compound & symmetry & case & theory & remark & result \\
\hline
Gd-doped polar orthorhombic ZrO2 (Pca2₁) with Gd on 6.25% of cation sites and charge-compensating vacancies on 1.56% of O sites & - & zero stress, single Zr30Gd2O63 SQS cell, homogeneous polarization switching with polar and spacer layers interchanged & r²SCAN & not checked against measurements & switching barrier 20.5 meV per formula unit; energy of the reversed state relative to the start, with the dopants left in place 5.1 meV per formula unit; spontaneous polarization (half the charge switched along c) 45.9 μC/cm² \\
single Ir adatom on clean TaC(100) & - & - & RPBE & the same calculation in r2SCAN+rVV10 missed its lab check on metal adatoms & adsorption energy from the free atom (negative if bound) -5.004 eV \\
aqueous conversion of [Co(C4H4NO2)(H2O)5]⁺ (octahedral, quartet, ligand bound by 1 amide N) to [Co(C4H4NO2)(H2O)4]⁺ (trigonal bipyramidal, quartet, ligand bound by 1 amide N) & - & balanced by liquid water; ligand, in any protonation state: succinimidate & ωB97M-V/SMD//B3LYP-D4 with no outer waters & not checked against measurements & standard Gibbs energy change at 25 °C 19.5 kJ/mol \\
Ru(0001) (clean surface) & - & inhibitor layer of 1,2-ethanedithiol (bound by ethanedithiol → C2H5S2* + ½ H2), 1.57 nm² supercell & RPBE//r²SCAN+rVV10 & r2SCAN+rVV10 missed its lab check on layers' densities and losses & saturation coverage (until sites run out or further molecules gain over 2.0 eV less than the first) 3.8 molecules per nm² \\
cubic AlAs & - & Zr substituting for Al & r²SCAN with HSE06 band edges + a polaron self-interaction correction & less sure for a partly filled d or f shell; this method missed its lab check & transition level above valence band (+1/0) 1.45 eV; transition level below conduction band (+1/0) 0.64 eV \\
reaction RhCl(PF3)2(g) + 1/3 Al(CH3)3(g) → Rh(s) + 1/3 AlCl3(g) + 2 PF3(g) + 1/2 C2H6(g) & - & - & rev-vdW-DF2 & this method missed its lab check, putting depositions too far uphill & electronic reaction energy -1.43 eV; reaction free energy with each gas at 1 bar (200 °C) -2.41 eV; reaction free energy with each gas at 1 bar (300 °C) -2.60 eV; reaction free energy with each gas at 1 bar (400 °C) -2.78 eV \\
surface-bound CH2CHCHCHCCH on aluminum-terminated θ-CuAl2(001) & - & - & optB88-vdW//rev-vdW-DF2 & the same calculation in rev-vdW-DF2 missed its lab check on binding energies & harmonic free energy of adsorption at 10 Pa (200 °C) -1.63 eV; harmonic free energy of adsorption at 10 Pa (300 °C) -1.30 eV; harmonic free energy of adsorption at 10 Pa (400 °C) -0.98 eV \\
gaseous ZrFCl2 & - & name: dichlorofluorozirconium & binary-encounter-Bethe (BEB) theory on Hartree-Fock orbitals with an ωB97M-V threshold & not checked against measurements; Hartree-Fock's electronic state may differ from DFT's & total electron-impact ionization cross section at 10 eV 0.207 Å²; total electron-impact ionization cross section at 12 eV 0.417 Å²; total electron-impact ionization cross section at 15 eV 1.41 Å²; total electron-impact ionization cross section at 20 eV 3.94 Å²; total electron-impact ionization cross section at 30 eV 7.33 Å²; total electron-impact ionization cross section at 50 eV 10.1 Å² \\
reactant complex of the gas-phase reaction Hf(CH3O)3Cp + SiH3NHSiH3 → Hf(N(SiH3)2)(CH3O)3 + CpH & - & singlet; second reactant: a molecular model of an imide bridge; surface modeled: silicon nitride & ωB97X-D3(BJ) & - & H-C distance (bond that the reaction forms) 2.98 Å; H-C Mayer bond order (bond that the reaction forms) 0.00 \\
gaseous CF3CF=CH2 & - & name: 2,3,3,3-tetrafluoropropene & B2GP-PLYP-D3(BJ)//ωB97X-D3(BJ) & - & vertical ionization energy 11.19 eV; adiabatic ionization energy 10.72 eV \\
CH2NCH2 on Si-terminated NiSi2(111) & - & - & r²SCAN+rVV10//rev-vdW-DF2 & the same calculation in rev-vdW-DF2 missed its lab check & formation energy (against CH4(g), NH3(g) and H2(g)) 2.41 eV \\
near-interfacial oxygen vacancy in the Si4O5N2/Si(001) system & - & 0.3 Å into the amorphous Si4O5N2 from interface 1, total charge 0, reaction: Si-Si + HF → Si-F + H-Si & RPBE & one path at one site in one model; not checked against measurements & energy of the transition state relative to the neutral site alone and HF in the gas 1.61 eV; energy of the final state relative to the neutral site alone and HF in the gas -0.70 eV \\
Si–Si cleavage step in silicon wet etching by aqueous HO2⁻ (cluster model Si(SiH3)(OH)2-SiH3, no O–O cleavage) & - & 3 additional explicit water molecules, 1 M etchant, associative pathway, not the lowest path found & PBE0-D3(BJ)/SMD//B3LYP-D4 & this method missed its lab check & Gibbs energy barrier at 25 °C (largest rise from the reactants or any minimum reached first) 40.2 kJ/mol \\
a 2-atom Bi cluster on Si(111), with one H on each top Si atom & - & unreacted with the surface & HSE06+D3(BJ)//r²SCAN+rVV10 & the same calculation in r2SCAN+rVV10 missed its lab check & energy of the heaped or upright form less the flat-lying form 0.10 eV \\
interstitially incorporated Zn in amorphous Ta36Si14N50 & - & initially placed in the largest voids and relaxed, averaged over sites & r²SCAN & a learned potential made the glass & Bader charge of Zn (at the easiest hop's saddle) 0.62 e; Bader volume of Zn (at the easiest hop's saddle) 12.0 Å³; magnetic moment of Zn (at the easiest hop's saddle) 0.0 μB; distance from Zn to its nearest atom (at the easiest hop's saddle) 2.00 Å \\
SiHCl on Si-terminated C54-TiSi2(111) & - & - & rev-vdW-DF2 & some starts fell apart, so it may be short-lived & net Bader charge on the adsorbate -0.20 e; work function change on adsorption (one adsorbate per 1.36 nm²) 0.18 eV; highest harmonic wavenumber of the adsorbate 2106 cm-1 \\
amorphous Ta2O5 film surface with an areal OH density of 4.7/nm² & - & reaction MoCl5 → MoCl4* + Cl* at a full inhibitor layer of acetic acid (bound by AcOH + OH* → C2H3O2* + H2O; 3.9 per nm²), 1.27 nm² supercell & r²SCAN+rVV10 & one patch of a glass that a learned potential made; the reference layer relaxed to a lower form; the slab has a lower form & Bader charge of the reacting Ta atom at the transition state 2.97 e; Bader charge of the reacting O atom at the transition state -1.23 e; Bader charge of the reacting Mo atom at the transition state 2.29 e; Bader charge of the reacting Cl atom at the transition state -0.60 e \\
gas-phase dissociation AlCl(NMe2)2 → Al(NMe2)2 + Cl & - & - & r²SCAN-D4//ωB97X-D3(BJ) & not checked against measurements & bond dissociation energy at 0 K 5.13 eV \\
SiHF3 adsorbed on the Mo (321) facet & - & - & optB88-vdW//rev-vdW-DF2 & the same calculation in rev-vdW-DF2 missed its lab check; some starts fell apart, so it may be short-lived & adsorption energy (negative if bound) -0.43 eV; formation energy (against HF(g), SiH4(g) and H2(g)) -4.50 eV \\
hexagonal La2O3 & P-3m1, #164 & vanadium substituting for La, lowest-energy configuration for each charge state & HSE06 & not checked against measurements & transition level above valence band (+2/+1) 2.50 eV; pressure coefficient of the transition level's height above the valence band (+2/+1) -39 meV/GPa; pressure coefficient of the transition level's depth below the conduction band (+2/+1) 44 meV/GPa \\
gas-phase dissociative electron attachment e⁻ + BF3(NHMe2) → BF2(NHMe2) + F⁻ & - & - & ωB97M-V//ωB97X-D3(BJ) & not checked against measurements & thermochemical threshold energy at 0 K 4.12 eV \\
ZnInGaO4 & R3m, #160 & Bi substituting for Zn & G0W0@r²SCAN + r²SCAN relaxation energies & spin-orbit coupling matters here, and is left out; the host's gap may be too narrow; not converged with the cell's size; not checked against measurements & transition level above valence band (+2/+1) 1.33 eV \\
a-InGaZnO (In:Ga:Zn = 5:1:6) & - & O atom (of a hydroxyl; neighbours Zn at 1.94 Å (which has 4 O), Zn at 2.22 Å (5 O), In at 2.26 Å (6 O); H at 0.991 Å; 0.99 Å from the defect) at interstitial H (charge +1; as a hydroxyl; nearest metals Zn at 2.2 Å, Zn at 2.3 Å, Zn at 2.4 Å, In at 2.8 Å and In at 2.9 Å), broadening = 1 eV, energy calibrated to expt. ZnO peak & r²SCAN with half a core hole & such values missed their lab check; a learned potential made the glass & onset of the O K-edge absorption (where the cross-section reaches 0.25 Mb) 533.37 eV; centroid of the O K-edge absorption (over 528 to 548 eV) 539.97 eV; peak energy of the O K-edge absorption (1st of 4 peaks) 537.0 eV; peak energy of the O K-edge absorption (2nd of 4 peaks) 539.0 eV; peak energy of the O K-edge absorption (3rd of 4 peaks) 540.6 eV; peak energy of the O K-edge absorption (4th of 4 peaks) 543.6 eV \\
β-Si3N4(0001) slab capped with 6.0 NH2/nm² and 6.0 NH/nm² & - & etch step (*N)2(*NH)SiF + HF(g) → (*N)2SiF2···*NH2 (HF adding across the Si-N back bond (to *NH); biaxially strained by -2%), 1.44 nm² surface cell & RPBE//r²SCAN+rVV10 & r2SCAN+rVV10 missed its lab check on barriers; a lower path may exist & activation barrier (from the adsorbed state) 1.56 eV; transition-state energy (relative to the separated reactants) 1.33 eV; reverse barrier 0.58 eV \\
self-trapped holes (a peroxide at charge +2) in amorphous In-Ga-Zn oxide (In:Ga:Zn = 4:1:1) & - & on atoms within a few Å of an O site at the top of the valence band, originally bonded to Zn at 1.91 Å, Zn at 1.91 Å, In at 2.12 Å, Fermi level at the conduction band minimum, against the perfect film & HSE06 (relaxed in HSE06) & a learned potential made the glass; not checked against measurements, and a related check on crystals missed; one site in one model & formation energy (charge +2) 2.64 eV; formation energy (charge +1) 1.59 eV \\
OSG network (SiCOH) of composition Si27C18O45H54 with 1.5 silicon atoms per CH3 group & - & reaction Si-CH3 + HF → Si-F + CH4 of one molecule with one Si-CH3 bond, site selected as typical, Si–C distance 1.84 Å, first shell of 3 O and 1 C for the attacked Si, 3 H and 1 Si for the leaving C, Si–C–neighbor angles 110°, 111°, 111° & r²SCAN on r²SCAN+rVV10 geometries & barely checked against measurements; the glass is a bond-switching model; probably about 0.2 eV too low, to judge by coupled cluster on molecules & transition-state energy (relative to the free gas and the empty glass) 1.54 eV; activation barrier (from the molecule's lowest state beside the bond) 1.89 eV \\
gas-phase dissociation GeMe2I⁺ → GeMe2 + I⁺ & - & - & ωB97M-V//ωB97X-D3(BJ) & not checked against measurements; a structure keeps a stray imaginary mode & dissociation energy at 0 K 5.34 eV \\
gas-phase dissociation SiBr(OMe) → Si(OMe) + Br & - & - & PBE0-D3(BJ)//ωB97X-D3(BJ) & not checked against measurements & bond dissociation energy at 0 K 3.94 eV \\
ZrSiO4 & I4_1/amd, #141 & Au substituting for Si & r²SCAN & the spin is unsure & local moment on the Au atom (charge -2, in its PAW sphere) 0.46 μB \\
Zn-Zr co-doped wurtzite AlN with 16.7% Zn and 16.7% Zr on the cation sites & - & (0001) film, ε_xx = ε_yy = +2%, single SQS cell (Al32Zn8Zr8N48) & r²SCAN+rVV10 & this method missed its lab check & electromechanical coupling kt² 19.1 % \\
HBr adsorbed on aminated monoclinic HfO2 (001) with surface densities of 3.8 bridging NH2 and 3.8 bridging OH per nm² & - & coverage 0.95 per nm², reacted: split into Br (on Hf) and H (on O), 1 Br-H bond opened & RPBE-D3//r²SCAN+rVV10 & not checked against measurements; the surface is metastable, as it has a lower form; other products may be lower & reactive adsorption energy from the gas (negative if exothermic) -1.24 eV \\
antiparallel bilayer of InSe in AbbA CbbC stacking & - & stacking sequence read from the bottom up, capital letters denote anions & rev-vdW-DF2 & not checked against measurements & valence band maximum relative to the vacuum above -5.814 eV; conduction band minimum relative to the vacuum above -4.897 eV \\